rhombohedral ordered AlP$_{0.5}$As$_{0.5}$ (R3m)
functional: GGA-PBE
ε(0): 11

MgZnO2 (P3m1), -1.6% uniaxial strain along [0001]
functional: GGA-PBE
ε(0): 8

trigonal ordered Cd$_{0.25}$Zn$_{0.75}$S (P3m1), uniaxially strained by +0.8% along [0001]
functional: GGA-PBE
ε(0): 10

alpha-AlF3 (R-3c)
functional: GGA-PBEsol
ε(0): 5
experiment: static permittivity 6